Y<sub>10</sub>PdCd<sub>3</sub> [P6<sub>3</sub>/mmc] / DFT (r2SCAN) / mean Bader charge (Y) 1.00 e / mean Bader charge (Pd) -2.95 e / mean Bader charge (Cd) -2.10 e